Calculated properties

1. W2GeC in P63/mmc, no. 194, fixed Nb2GeC cell: DFT (LDA) DOS within ~0.2 eV of EF 0.561 states/eV per atom
2. HfRhNiSn in F-43m, no. 216: HISS DOS within ~0.2 eV of EF 0.449 states/eV per atom, Fermi-surface average of vF 5.096 10⁵ m/s, G_VRH 43.08 GPa, Hill Young's modulus EH 120.2 GPa, elastic stiffness constant C11 222.3 GPa, elastic stiffness constant C12 175.1 GPa
3. MoVN in P3m1, no. 156, fixed TiVN cell: WC DOS within ~0.2 eV of EF 0.746 states/eV per atom, Fermi-surface average of vF 4.707 10⁵ m/s
4. Ag5Cu in Pmmm: r2SCAN+SOC DOS within ~0.2 eV of EF 0.258 states/eV per atom
5. Ru2W3C2N3 in P-6m2, on the lattice of Nb2W3C2N3: DFT (LDA) DOS within ~0.2 eV of EF 0.844 states/eV per atom
6. CuSc2O in R3m, no. 160: DFT-PBEsol DOS within ~0.2 eV of EF 0.795 states/eV per atom, Fermi-surface average of vF 2.306 10⁵ m/s
7. HfNbInAl in P4mm, no. 99: DFT (LDA) DOS within ~0.2 eV of EF 0.484 states/eV per atom, Fermi-surface average of vF 4.086 10⁵ m/s
8. FeMn3B2 in Fmm2, no. 42: r2SCAN-L DOS within ~0.2 eV of EF 1.005 states/eV per atom